We ran r2SCAN shifted to the HSE06 gap on Li2Cr2TiS6 [C2/m, #12] and found that its refractive index at 589 nm (nearly perpendicular to the ab plane) is 2.93, its refractive index at 589 nm (along b) is 4.20 and its refractive index at 589 nm (at 5° from a) is 4.59.
We ran r2SCAN on Mg3Rh2Zn4 [C2/m, #12] and found that its colour CIELAB (L*) is 77, its colour CIELAB (a*) is 2, its colour CIELAB (b*) is 0.00 and its colour CIELAB (C*) is 2.